Computed values

T-phase (P42/nmc) ZrO2 (112) film with 8 layers of metal ions and vacuum on both sides, indexed on a 3.6 × 3.6 × 5.2 Å cell, at -1.5% biaxial strain, bare / r²SCAN+rVV10 (remark: not checked against measurements) / average surface M–O_2c bond length: 2.06 angstrom / mean QTAIM charge of surface O with 2 nearest-neighbour cations: -1.28 e / average surface M–O_3c bond length: 2.12 angstrom / mean QTAIM charge of surface O with 3 nearest-neighbour cations: -1.30 e
a free-standing (111) film of 5 cation layers cut from polar orthorhombic (Pca21) Hf0.5Zr0.5O2, polar axis c, Hf and Zr in alternate planes, at +1.5% biaxial strain, with 1 × (OH⁻ added on the positive face and H⁺ added on the negative face) per 47 Å² cell / r²SCAN+rVV10 (remark: not checked against measurements) / mean M–(μ_2-O) bond distance on the face with positive bound charge: 2.06 angstrom / mean net Bader charge of O coordinated to 2 metal atoms at the positive polar face: -1.30 e / mean M–(μ_3-O) bond distance on the face with positive bound charge: 2.18 angstrom / mean net Bader charge of O coordinated to 3 metal atoms at the positive polar face: -1.32 e / mean M–(μ_4-O) bond distance on the face with positive bound charge: 2.21 angstrom / mean net Bader charge of O coordinated to 4 metal atoms at the positive polar face: -1.35 e
m-HfO2 (001) slab in vacuum (P21/c, 6 cation layers), at -1.5% biaxial strain, bare / r²SCAN+rVV10 (remark: not checked against measurements) / average surface M–O_2c bond length: 2.01 angstrom / mean QTAIM charge of surface O with 2 nearest-neighbour cations: -1.27 e / average surface M–O_3c bond length: 2.04 angstrom / mean QTAIM charge of surface O with 3 nearest-neighbour cations: -1.27 e / average surface M–O_4c bond length: 2.22 angstrom / mean QTAIM charge of surface O with 4 nearest-neighbour cations: -1.36 e
a free-standing (010) film of 6 cation layers cut from brookite (Pbca) TiO2, indexed on a 9.2 × 5.4 × 5.1 Å cell, bare / r²SCAN+rVV10 (remark: not checked against measurements) / average surface M–O_2c bond length: 1.83 angstrom / mean QTAIM charge of surface O with 2 nearest-neighbour cations: -1.08 e / average surface M–O_3c bond length: 1.94 angstrom / mean QTAIM charge of surface O with 3 nearest-neighbour cations: -1.17 e